DFT results

formula	space group	method	result
TiNb6Ga	Amm2	r2SCAN	volume 17.6 Å³/atom
KPb2CeBr8	P2/m	r2SCAN+U	mean Bader basin volume (K) 21.8 Å³; mean Bader basin volume (Pb) 26.4 Å³; mean Bader basin volume (Ce) 21.3 Å³; mean Bader basin volume (Br) 43.5 Å³